{"compound": "the transition state of the gas-phase ligand exchange Rh(acac)(cod) + AlCl3 → Rh(cod)Cl + Al(acac)Cl2", "system": "singlet path, step 2 of 2; acac: acetylacetonate, cod: 1,5-cyclooctadiene", "method": "ωB97X-D3(BJ)", "absolute value of the imaginary frequency [cm⁻¹]": 54, "d(Rh–Cl) of the additional bond between the reactants [Å]": 2.96, "Mayer bond order of the extra rhodium–chlorine bond connecting the two reactant fragments": 0.19, "Hirshfeld charge of the first reactant fragment [e]": 0.32}
{"compound": "bare Mo(110) slab", "system": "Cl atom (bonded to W, and to Mo of the surface; one of 2 alike) of intact adsorbed WCl5, at a coverage of 0.89/nm²", "method": "r2SCAN ΔSCF on r2SCAN+rVV10 geometries", "remark": "its lab check passed, but had no case like this; at best metastable, as a reacted form is lower", "Cl 2p3/2 core-level binding energy (CLBE, Fermi-level reference, aligned to one measured peak) [eV]": 198.74}